DFT results

A Zr_Al-V_Al pair in AlN (aluminum nitride) (charge 0, spin 1, about Cs symmetry, nucleus: Al with 4 N at 1.87 to 1.89 Å, 1.87 Å from the atom with the most spin, mean of 2 alike, the higher in isotropic coupling's size of 2 such) was studied in HSE06, where its ²⁷Al nuclear quadrupole coupling constant (NQCC) equals 3.01 MHz, its η equals 0.80, its Voronoi spin population of the atom equals 0.000 electrons, its l = 0 projected spin population in the atom's PAW sphere equals -0.003 electrons, its Np↑ − Np↓ in the atom's PAW sphere equals -0.005 electrons and its d-orbital spin population in the atom's PAW sphere equals 0.004 electrons.

A Ga_Al-V_O pair in corundum (alumina) (charge -1, spin 1/2, about C1 symmetry, nucleus: Al with 5 O at 1.87 to 2.02 Å, 2.59 Å from the atom with the most spin) was studied in PBEsol on HSE06 geometries, where its ²⁷Al nuclear quadrupole coupling constant (NQCC) equals -6.71 MHz and its Voronoi spin population of the atom equals 0.222 electrons.